{"formula": "tetragonal zirconium diselenide", "sg": "I4/m, no. 87", "xc": "r²SCAN+rVV10 shifted to the HSE06 gap", "long-wavelength limit of the optical refractive index n_∞": 3.06, "clamped-ion dielectric permittivity ε(∞)": 9.34, "589 nm refractive index": 4.18, "birefringence in the long-wavelength limit": 0.332, "optical anisotropy Δn (589 nm)": 0.739, "optical absorption edge at 1 μm⁻¹ (direct transitions only) [eV]": 1.42}
{"formula": "monoclinic Bi2CaO5", "sg": "C2/c, no. 15", "xc": "r²SCAN shifted to the HSE06 gap", "long-wavelength limit of the optical refractive index n_∞": 3.05, "clamped-ion dielectric permittivity ε(∞)": 9.32, "589 nm refractive index": 2.16, "birefringence in the long-wavelength limit": 1.000, "optical anisotropy Δn (589 nm)": 0.176, "optical absorption edge at 1 μm⁻¹ (direct transitions only) [eV]": 0.68}
{"formula": "triclinic ZnB12H12", "sg": "P-1, no. 2", "xc": "r²SCAN+rVV10 shifted to the HSE06 gap", "long-wavelength limit of the optical refractive index n_∞": 1.84, "clamped-ion dielectric permittivity ε(∞)": 3.40, "589 nm refractive index": 1.87, "birefringence in the long-wavelength limit": 0.110, "optical anisotropy Δn (589 nm)": 0.121, "ν_d": 40}
{"formula": "CrTa2O5N", "sg": "Cmmm", "xc": "r²SCAN+U shifted to the HSE06 gap", "long-wavelength limit of the optical refractive index n_∞": 2.39, "clamped-ion dielectric permittivity ε(∞)": 5.70, "589 nm refractive index": 2.50, "birefringence in the long-wavelength limit": 0.315, "optical anisotropy Δn (589 nm)": 0.370, "ν_d": 16}
{"formula": "trigonal Ba3P2O2S6", "sg": "P-3m1, no. 164", "xc": "r²SCAN+rVV10 shifted to the HSE06 gap", "long-wavelength limit of the optical refractive index n_∞": 2.07, "clamped-ion dielectric permittivity ε(∞)": 4.30, "589 nm refractive index": 2.14, "birefringence in the long-wavelength limit": 0.112, "optical anisotropy Δn (589 nm)": 0.138, "ν_d": 23}
{"formula": "Fe3Te2Se", "sg": "Cmm2", "xc": "r²SCAN+rVV10 shifted to the HSE06 gap", "long-wavelength limit of the optical refractive index n_∞": 3.30, "clamped-ion dielectric permittivity ε(∞)": 10.9, "589 nm refractive index": 4.61, "birefringence in the long-wavelength limit": 0.717, "optical anisotropy Δn (589 nm)": 2.442, "optical absorption edge at 1 μm⁻¹ (direct transitions only) [eV]": 1.37}
{"formula": "orthorhombic Zn2LiF5", "sg": "Cmcm, no. 63", "xc": "r²SCAN shifted to the HSE06 gap", "long-wavelength limit of the optical refractive index n_∞": 1.43, "clamped-ion dielectric permittivity ε(∞)": 2.05, "589 nm refractive index": 1.44, "birefringence in the long-wavelength limit": 0.001, "optical anisotropy Δn (589 nm)": 0.001, "ν_d": 89}
{"formula": "triclinic C13H13FO4S", "sg": "P-1, no. 2", "xc": "r²SCAN+rVV10 shifted to the HSE06 gap", "long-wavelength limit of the optical refractive index n_∞": 1.71, "clamped-ion dielectric permittivity ε(∞)": 2.93, "589 nm refractive index": 1.75, "birefringence in the long-wavelength limit": 0.251, "optical anisotropy Δn (589 nm)": 0.289, "ν_d": 26}
{"formula": "CsKHgBr4", "sg": "P21/m", "xc": "r²SCAN+rVV10 shifted to the HSE06 gap", "long-wavelength limit of the optical refractive index n_∞": 1.80, "clamped-ion dielectric permittivity ε(∞)": 3.26, "589 nm refractive index": 1.86, "birefringence in the long-wavelength limit": 0.024, "optical anisotropy Δn (589 nm)": 0.020, "ν_d": 18}
{"formula": "orthorhombic HfLa2O5", "sg": "Pnma, no. 62", "xc": "r²SCAN shifted to the HSE06 gap", "long-wavelength limit of the optical refractive index n_∞": 1.94, "clamped-ion dielectric permittivity ε(∞)": 3.78, "589 nm refractive index": 1.98, "birefringence in the long-wavelength limit": 0.009, "optical anisotropy Δn (589 nm)": 0.009, "ν_d": 42}
{"formula": "tetragonal AlAgI4", "sg": "I-4, no. 82", "xc": "r²SCAN shifted to the HSE06 gap + spin-orbit coupling", "long-wavelength limit of the optical refractive index n_∞": 2.04, "clamped-ion dielectric permittivity ε(∞)": 4.17, "589 nm refractive index": 2.12, "birefringence in the long-wavelength limit": 0.010, "optical anisotropy Δn (589 nm)": 0.008, "ν_d": 20}
{"formula": "rhombohedral NbSrF6", "sg": "R-3m, no. 166", "xc": "r²SCAN shifted to the HSE06 gap", "long-wavelength limit of the optical refractive index n_∞": 1.40, "clamped-ion dielectric permittivity ε(∞)": 1.95, "589 nm refractive index": 1.43, "birefringence in the long-wavelength limit": 0.008, "optical anisotropy Δn (589 nm)": 0.015, "optical absorption edge at 1 μm⁻¹ (direct transitions only) [eV]": 2.38}
{"formula": "orthorhombic ZnDyRbTe3", "sg": "Cmcm, no. 63", "xc": "r²SCAN+rVV10 shifted to the HSE06 gap", "long-wavelength limit of the optical refractive index n_∞": 2.56, "clamped-ion dielectric permittivity ε(∞)": 6.53, "589 nm refractive index": 2.85, "birefringence in the long-wavelength limit": 0.169, "optical anisotropy Δn (589 nm)": 0.328, "optical absorption edge at 1 μm⁻¹ (direct transitions only) [eV]": 2.26}
{"formula": "orthorhombic NbO(PO4)", "sg": "Pnma", "xc": "r²SCAN shifted to the HSE06 gap", "long-wavelength limit of the optical refractive index n_∞": 1.89, "clamped-ion dielectric permittivity ε(∞)": 3.56, "589 nm refractive index": 1.95, "birefringence in the long-wavelength limit": 0.063, "optical anisotropy Δn (589 nm)": 0.077, "ν_d": 19}
{"formula": "monoclinic AgTeBr", "sg": "P21/m, no. 11", "xc": "r²SCAN+rVV10 shifted to the HSE06 gap", "long-wavelength limit of the optical refractive index n_∞": 2.85, "clamped-ion dielectric permittivity ε(∞)": 8.12, "589 nm refractive index": 3.46, "birefringence in the long-wavelength limit": 0.834, "optical anisotropy Δn (589 nm)": 1.625, "optical absorption edge at 1 μm⁻¹ (direct transitions only) [eV]": 1.45}
{"formula": "SrSn3S4", "sg": "Pm", "xc": "r²SCAN+rVV10 shifted to the HSE06 gap", "long-wavelength limit of the optical refractive index n_∞": 3.22, "clamped-ion dielectric permittivity ε(∞)": 10.3, "589 nm refractive index": 3.89, "birefringence in the long-wavelength limit": 0.383, "optical anisotropy Δn (589 nm)": 0.867, "optical absorption edge at 1 μm⁻¹ (direct transitions only) [eV]": 1.62}
{"formula": "Ba2Sr3CaTe6", "sg": "C2/m", "xc": "r²SCAN+rVV10 shifted to the HSE06 gap", "long-wavelength limit of the optical refractive index n_∞": 2.35, "clamped-ion dielectric permittivity ε(∞)": 5.53, "589 nm refractive index": 2.54, "birefringence in the long-wavelength limit": 0.004, "optical anisotropy Δn (589 nm)": 0.006, "optical absorption edge at 1 μm⁻¹ (direct transitions only) [eV]": 2.95}
{"formula": "Ba3Fe2WO9", "sg": "P63mc", "xc": "r²SCAN+U shifted to the HSE06 gap", "long-wavelength limit of the optical refractive index n_∞": 2.16, "clamped-ion dielectric permittivity ε(∞)": 4.69, "589 nm refractive index": 2.24, "birefringence in the long-wavelength limit": 0.001, "optical anisotropy Δn (589 nm)": 0.000, "ν_d": 20}
{"formula": "CsOsF6", "sg": "R-3", "xc": "r²SCAN shifted to the HSE06 gap", "long-wavelength limit of the optical refractive index n_∞": 1.58, "clamped-ion dielectric permittivity ε(∞)": 2.49, "589 nm refractive index": 1.60, "birefringence in the long-wavelength limit": 0.013, "optical anisotropy Δn (589 nm)": 0.013, "ν_d": 44}
{"formula": "monoclinic C10H6Cl4O2P2", "sg": "P21, no. 4", "xc": "r²SCAN+rVV10 shifted to the HSE06 gap", "long-wavelength limit of the optical refractive index n_∞": 1.85, "clamped-ion dielectric permittivity ε(∞)": 3.42, "589 nm refractive index": 1.92, "birefringence in the long-wavelength limit": 0.098, "optical anisotropy Δn (589 nm)": 0.132, "ν_d": 15}
{"formula": "monoclinic Bi3AgSe5", "sg": "C2/m, no. 12", "xc": "r²SCAN shifted to the HSE06 gap + spin-orbit coupling", "long-wavelength limit of the optical refractive index n_∞": 4.74, "clamped-ion dielectric permittivity ε(∞)": 22.4, "589 nm refractive index": 4.93, "birefringence in the long-wavelength limit": 0.450, "optical anisotropy Δn (589 nm)": 0.681, "optical absorption edge at 1 μm⁻¹ (direct transitions only) [eV]": 0.47}
{"formula": "triclinic C10H14DyN3O10", "sg": "P-1, no. 2", "xc": "r²SCAN+rVV10 shifted to the HSE06 gap", "long-wavelength limit of the optical refractive index n_∞": 1.67, "clamped-ion dielectric permittivity ε(∞)": 2.79, "589 nm refractive index": 1.70, "birefringence in the long-wavelength limit": 0.145, "optical anisotropy Δn (589 nm)": 0.161, "ν_d": 29}
{"formula": "monoclinic NdSO4Cl", "sg": "P21/c, no. 14", "xc": "r²SCAN shifted to the HSE06 gap", "long-wavelength limit of the optical refractive index n_∞": 1.78, "clamped-ion dielectric permittivity ε(∞)": 3.16, "589 nm refractive index": 1.80, "birefringence in the long-wavelength limit": 0.030, "optical anisotropy Δn (589 nm)": 0.032, "ν_d": 53}
{"formula": "orthorhombic CuCdAsO5H", "sg": "Pnma, no. 62", "xc": "r²SCAN shifted to the HSE06 gap", "long-wavelength limit of the optical refractive index n_∞": 1.87, "clamped-ion dielectric permittivity ε(∞)": 3.48, "589 nm refractive index": 1.90, "birefringence in the long-wavelength limit": 0.025, "optical anisotropy Δn (589 nm)": 0.030, "ν_d": 28}